We ran HSE06 ΔSCF on r2SCAN+rVV10 geometries on a surface In atom (bonded to 3 As, and to 2 O of the adsorbate; 2.4 Å below the adsorbate-free surface's top heavy atom) beside intact adsorbed RuO4 on bare In0.5Ga0.5As(110) surface (coverage 0.69 per nm²) (remark: its lab check passed, but had no case like this; the alloy is an ordered stand-in; a bond of the surface opens) and found that its core-level In 3d5/2 binding-energy shift (relative to the substrate's own line) is 0.05 eV.
When an In atom (in CH4InO; bonded to O and C, and to 2 O of the surface) of the adsorbed product of the step O-InMe2* + H2O → O-InMe(OH)* + CH4 (earlier: InMe3 binds at O-H and loses Me as CH4) on rutile SnO2(110) hydroxylated to 4.7 terminal OH and 4.7 bridging OH per nm² (coverage 0.78 per nm²) is calculated with PBEsol ΔSCF on r2SCAN+rVV10 geometries (remark: not checked against measurements; the product may have lower forms), the core-level In 3d5/2 binding-energy shift (relative to In bonded to 3 C in gaseous InMe3) is 0.00 eV.
When a surface In atom (bonded to 4 O, and to O of the adsorbate; 0.7 Å below the adsorbate-free surface's top heavy atom) beside the adsorbed product of the step O-In(acac)2* + H2O → O-In(OH)(acac)* + Hacac (earlier: In(acac)3 binds at O-H and loses acac as Hacac) on amorphous InGaZnO4 surface with OH at an areal density of 6.9 nm⁻² (coverage 0.86 per nm²) is calculated with PBEsol ΔSCF on r2SCAN+rVV10 geometries (remark: its lab check passed, but had no case like this; one small patch, and a learned potential made the glass; the surface is metastable, as it has a lower form; the product may have lower forms), the core-level In 3d5/2 binding-energy shift (relative to the substrate's own line) is 0.12 eV.
When a surface In atom (bonded to 3 P, and to Cl of the adsorbate; 0.3 Å below the adsorbate-free surface's top heavy atom) beside reacted Si2Cl6 (split into Cl5Si2 (on P) and Cl (on In)) on bare InP(110) surface (coverage 0.68 per nm²) is calculated with PBEsol ΔSCF on r2SCAN+rVV10 geometries (remark: its lab check passed, but had no case like this; other products may be lower), the core-level In 3d5/2 binding-energy shift (relative to the substrate's own line) is 0.06 eV.
We ran HSE06 ΔSCF on r2SCAN+rVV10 geometries on an In atom (bonded to 3 Br, and to O of the surface) of intact adsorbed InBr3 on silanol-terminated SiO2 (α-cristobalite, (101) face) with 4.9 single ≡Si–OH sites per nm² (coverage 0.61 per nm²) (remark: not checked against measurements) and found that its core-level In 3d5/2 binding-energy shift (relative to In bonded to 3 Br in gaseous InBr3) is -1.28 eV.
We ran HSE06 ΔSCF on r2SCAN+rVV10 geometries on an In atom (in C2H6In; bonded to 2 C, and to 2 O of the surface) of the adsorbed product of the step O-H* + InMe3 → O-InMe2* + CH4 on GaN(0001) with 75% OH and 25% H2O on the top-layer Ga sites (coverage 0.95 per nm²) (remark: not checked against measurements; the slab has an unscreened polarization field; the surface is metastable, as it has a lower form; the product may have lower forms) and found that its core-level In 3d5/2 binding-energy shift (relative to In bonded to 3 C in gaseous InMe3) is -0.86 eV.
We ran HSE06 ΔSCF on r2SCAN+rVV10 geometries on a surface In atom (bonded to 3 As, and to C of the adsorbate; 0.1 Å below the adsorbate-free surface's top heavy atom) beside the adsorbed product of the step InMe3 → InMe2* + Me* on bare InAs(110) surface (coverage 0.64 per nm²) (remark: its lab check passed, but had no case like this; the product may have lower forms) and found that its core-level In 3d5/2 binding-energy shift (relative to the substrate's own line) is -0.35 eV.
When a surface In atom (bonded to 5 O, and to N of the adsorbate; 1.6 Å below the adsorbate-free surface's top heavy atom) beside the adsorbed product of the step O-H* + SiH(NMe2)3 → O-SiH(NMe2)2* + HNMe2 on hydroxylated bixbyite In2O3(111), with 3.4 bridging OH per nm² (coverage 0.56 per nm²) is calculated with HSE06 ΔSCF on r2SCAN+rVV10 geometries (remark: its lab check passed, but had no case like this; the product may have lower forms), the core-level In 3d5/2 binding-energy shift (relative to the substrate's own line) is 0.27 eV.
When an In atom (bonded to 3 Cl, and to 2 O of the surface) of intact adsorbed InCl3 on hydroxylated monoclinic HfO2(-111) surface (2.3 terminal OH/nm², 2.3 bridging OH/nm²) (coverage 0.76 per nm²) is calculated with PBEsol ΔSCF on r2SCAN+rVV10 geometries (remark: not checked against measurements), the core-level In 3d5/2 binding-energy shift (relative to In bonded to 3 Cl in gaseous InCl3) is -2.99 eV.
We ran all-electron r2SCAN ΔSCF on r2SCAN+rVV10 geometries on an In atom (bonded to 3 I) of gaseous indium triiodide (InI3) (isolated molecule) (remark: its lab check passed, but lacked some of these elements) and found that its core-level In 3d5/2 binding-energy shift (relative to In bonded to 3 C in gaseous InMe3) is 1.92 eV.